compound  system  functional  remark  thermodynamic transition level ε(-2/-3) relative to the 4H-SiC valence band maximum [eV]  -2/-3 transition level below the CBM of 4H-SiC [eV]  Et − Ev (-2/-3), a-SiO2 [eV]  CTL (-2/-3) depth below the a-SiO2 CBM [eV]
V_Si near the 4H-SiC/SiO2 interface, SiO2 on both polar faces  SiO2/4H-SiC(0001) (Si face) interface 1, site in the 4H-SiC 5.8 Å from the interface, 4 C neighbours  HSE06  one site in one model; one charge is only metastable; this method missed its lab check  3.14  0.00  5.23  2.25